Simulation summary

Formula, Space group, Method, Lowest photon energy hν with α ≥ 10 μm⁻¹ [eV], Optical reflectance for 589 nm light [%], n(589 nm), 589 nm extinction coefficient, n(193 nm), 193 nm extinction coefficient
Rb2Ag2HfSe4, C222, PBEsol, 2.739, 23.16, 2.851, 0.110, 1.986, 1.461